[r2SCAN meta-GGA] 4H-SiC (P63mc), Al on Si's site next to B on C's site, 4H polytype, charge +4, C3v symmetry, atom: the defect's B, with 4 C, 1 Al and 3 Si as neighbours: Einstein wavenumber ν̃_E in the stiffest direction with the remaining atoms held fixed = 746 1/cm, Einstein-oscillator wavenumber ν̃_E for one atom vibrating along its second-stiffest axis in an otherwise rigid lattice = 537 1/cm, Einstein wavenumber along the softest principal axis (all other atoms fixed) = 524 1/cm
[HSE06 at r2SCAN's lattice] zinc blende BN, beryllium–carbon defect pair (Be_B–C_N), charge -1, C3v symmetry, atom: the defect's C, with 3 B and 1 Be as neighbours: Einstein wavenumber ν̃_E in the stiffest direction with the remaining atoms held fixed = 991 1/cm